SiBr2N(CH3)2 adsorbed on Mo/Si-terminated tetragonal MoSi2(110) by r2SCAN+rVV10//rev-vdW-DF2 (remark: the same calculation in rev-vdW-DF2 missed its lab check; some starts fell apart, so it may be short-lived) => formation energy w.r.t. CH₄(g), NH₃(g), SiH₄(g), HBr(g) and H₂(g) -1.82 eV
interstitial H in amorphous In-Ga-Zn oxide (In:Ga:Zn = 1:1:2), mean over 6 sites with 2 Zn around the site, Fermi level at the conduction band minimum, against ½H2 by HSE06 (remark: a learned potential made the glass; not checked against measurements) => formation energy in charge state -1 (hydride configurations only for charge -1) 0.88 eV
CH₂OH adsorbed on the Ru(0001) surface precovered with 5.9 × 10^14 CH₃/cm², 1.02 nm² cell by RPBE//rev-vdW-DF2 (remark: the same calculation in rev-vdW-DF2 missed its lab check on clean surfaces) => energy of formation from CH₄(g), H₂O(g) and H₂(g) 1.95 eV, ΔE_ads relative to the clean surface (positive = weaker adsorption) 0.24 eV
Si vacancy near the interface of HfO₂/SiO₂ on Si (001), 3.0 Å into the Si from interface 1, the upper (001) face of Si against SiO2, at a site bonded to 4 Si, Fermi level at the VBM of Si, against Si by HISS (remark: one site in one model; a nearby site is lower; a lower state of another sort isn't counted; not converged with the cell's size; not checked against measurements) => defect formation energy in charge state +1 4.35 eV
atomic H adsorbed on Si-terminated CoSi2(111) precovered with 6.1 Si per nm², 1.49 nm² cell by rev-vdW-DF2 (remark: this method missed its lab check on clean surfaces; the surface itself rearranges) => energy of formation from H₂(g) -0.56 eV
CH₃CH(CH₃)NC(CH₃)N(ads) on (Al,Ni)-terminated NiAl(110) with preadsorbed Al (12.8 nm⁻²), 0.94 nm² cell by RPBE//rev-vdW-DF2 (remark: the same calculation in rev-vdW-DF2 missed its lab check on clean surfaces; the surface itself rearranges) => energy of formation from CH₄(g), NH₃(g) and H₂(g) 4.61 eV, ΔE_ads relative to the clean surface (positive = weaker adsorption) -1.17 eV
V_Ga near the interface of Al₂SiO₅ with the (0001) face of GaN, 6.1 Å into the GaN from interface 1, the Ga face, (0001), of GaN against Al2SiO5, at a site bonded to 4 N, Fermi level at the VBM of GaN, against α-Ga by HSE06 (remark: one site in one model; the defect moves or rebonds away from this site; a hybrid's energy for a metal is a doubtful reference; not checked against measurements) => defect formation energy in charge state +2 5.43 eV
CH₃O adsorbed on the (211) surface of rhodium precovered with 1.7 hfac per nm², 1.78 nm² cell, hfac: hexafluoroacetylacetonate by r2SCAN+rVV10//rev-vdW-DF2 (remark: the same calculation in rev-vdW-DF2 missed its lab check on clean surfaces; the layer has a lower arrangement that the search missed; the search may have missed a lower arrangement of the layer; the slab's lower magnetic state isn't used) => energy of formation from CH₄(g), H₂O(g) and H₂(g) 0.38 eV
Ni(CO)₂ on Al-terminated Ni₂Al₃(10-11) by RPBE//rev-vdW-DF2 (remark: the same calculation in rev-vdW-DF2 missed its lab check) => formation energy taking Ni(s), CH₄(g), H₂O(g) and H₂(g) as the reference states 2.31 eV
interstitial O near the interface of Al2O3 on Ge(001), 0.5 Å into the Ge from interface 2, the lower (001) face of Ge against Al2O3, bonded to 3 Ge at charge 0, bonded to 1 Al + 2 Ge at charge -2, Fermi level at the VBM of Ge, against O2 molecules by r2SCAN (remark: one site in one model; includes a wider rearrangement of the stack; the defect moves or rebonds away from this site; not converged with the cell's size; its depth differs with its charge; not checked against measurements) => defect formation energy in charge state -2 -1.00 eV
CCHCHCC on O/Ir(211) at an O precoverage of 3.7 atoms/nm², 1.09 nm² cell by r2SCAN+rVV10//rev-vdW-DF2 (remark: the same calculation in rev-vdW-DF2 missed its lab check on clean surfaces) => ΔE_f [CH₄(g)/H₂(g) reference] 6.75 eV, ΔE_ads relative to the clean surface (positive = weaker adsorption) 1.28 eV
O_i in a-In-Ga-Zn-O (In:Ga:Zn = 5:1:3), mean over sites, Fermi level at the conduction band minimum, against ½O2 by r2SCAN (remark: a learned potential made the glass; not checked against measurements, and a related check on crystals missed) => formation energy in charge state -2 -0.55 eV
O vacancy near the amorphous La₂O₃/amorphous SiO₂ interface, 1.8 Å into the amorphous La2O3 from interface 1, at a site bonded to 4 La, Fermi level at the VBM of amorphous La2O3, against O2 molecules by r2SCAN (remark: one site in one model; the defect moves or rebonds away from this site; not converged with the cell's size; a lower structure may be missing; not checked against measurements) => defect formation energy in charge state +2 -0.65 eV
RuCl(CO) adsorbed on RuAl(110) exposing both Al and Ru atoms by rev-vdW-DF2 (remark: this method missed its lab check) => formation energy referenced to solid Ru and gas-phase CH₄, H₂O, HCl and H₂ 0.63 eV
interstitial H in amorphous In-Ga-Sn oxide (In:Ga:Sn = 4:1:1), mean over sites, Fermi level at the conduction band minimum, against ½H2 by r2SCAN (remark: a learned potential made the glass; not checked against measurements; some of its traps are shallow in r2SCAN, and may ionise in a larger cell) => formation energy in charge state -1 1.00 eV
N on O's site near the interface of amorphous Al2O3 on amorphous InGaZnO4, 5.2 Å into the amorphous Al2O3 from interface 2, at a site bonded to 3 Al, Fermi level at the VBM of amorphous InGaZnO4, against N2 molecules and O2 molecules by r2SCAN (remark: one site in one model; includes a wider rearrangement of the stack; not converged with the cell's size; an unsure charge correction; not checked against measurements) => defect formation energy in charge state +5 -0.24 eV, defect formation energy in charge state +3 2.37 eV
O on As's site near the interface of Al2O3 on As-terminated In0.5Ga0.5As(001), 7.3 Å into the In0.5Ga0.5As from interface 1, the upper As-terminated (001) face of In0.5Ga0.5As against Al2O3, at a site bonded to 2 Ga + 2 In, Fermi level at the VBM of In0.5Ga0.5As, against O2 molecules and grey As by HISS (remark: one site in one model; not checked against measurements) => defect formation energy in charge state +1 -0.89 eV, defect formation energy in charge state 0 0.17 eV, defect formation energy in charge state -1 0.76 eV
one H₂O added to a-Ga-Zn-O (Ga:Zn = 2:1), either as a molecule or as 2 OH, mean over sites beside voids, Fermi level at the conduction band minimum, against water vapour by HISS (remark: a learned potential made the glass; not checked against measurements, and a related check on crystals missed; without dispersion) => ΔE_f, charge 0, two hydroxyls -0.80 eV, E^f(q = 0) for the non-dissociated molecule -0.52 eV
N-on-O substitutional defect near the amorphous SiO₂/amorphous InGaZnO₄ heterointerface, 5.5 Å into the amorphous SiO2 from interface 1, at a site bonded to 2 Si, Fermi level at the VBM of amorphous InGaZnO4, against N2 molecules and O2 molecules by HSE06 (remark: one site in one model; includes a wider rearrangement of the stack; not converged with the cell's size; an unsure charge correction; not checked against measurements) => defect formation energy in charge state +5 0.94 eV, defect formation energy in charge state +4 1.33 eV, defect formation energy in charge state +3 1.57 eV
CHCHC adsorbed on CsCl-type RuSi(110), Ru/Si termination, Si precoverage 14.4 nm⁻², 0.97 nm² cell by optB88-vdW//rev-vdW-DF2 (remark: the same calculation in rev-vdW-DF2 missed its lab check on clean surfaces) => ΔE_f [CH₄(g)/H₂(g) reference] 3.43 eV, ΔE_ads relative to the clean surface (positive = weaker adsorption) -0.36 eV
S-on-O substitution near the interface between an amorphous HfO₂ overlayer and a MoS₂ monolayer, 1.4 Å into the amorphous HfO2 from interface 2, at a site bonded to 3 Hf, Fermi level at the VBM of monolayer MoS2, against orthorhombic S8 and O2 molecules by HSE06+D3(BJ) (remark: one site in one model; includes a wider rearrangement of the stack; not converged with the cell's size; an unsure charge correction; not checked against measurements) => defect formation energy in charge state +6 -3.23 eV, defect formation energy in charge state +5 -2.79 eV
HCOO on Cl/Mo(321) at an Cl precoverage of 7.2 atoms/nm², 1.11 nm² cell by r2SCAN+rVV10//rev-vdW-DF2 (remark: the same calculation in rev-vdW-DF2 missed its lab check on clean surfaces) => energy of formation from H₂O(g), CH₄(g) and H₂(g) 0.80 eV, ΔE_ads relative to the clean surface (positive = weaker adsorption) 1.19 eV
atomic Al adsorbed on Al/Rh-terminated RhAl(110) precovered with 4.0 Cl per nm², 1.01 nm² cell by rev-vdW-DF2 (remark: this method missed its lab check on clean surfaces; the layer rearranges into a higher form than its reference, and a lower one may exist; an adsorbed state may be short-lived) => formation energy referenced to solid Al -0.21 eV, ΔE_ads relative to the clean surface (positive = weaker adsorption) 0.39 eV
adsorbed CH₃N on the Al-terminated ZrAl₃(110) slab in the D0₂₃ structure by optB88-vdW//rev-vdW-DF2 (remark: the same calculation in rev-vdW-DF2 missed its lab check) => energy of formation from CH₄(g), NH₃(g) and H₂(g) -0.25 eV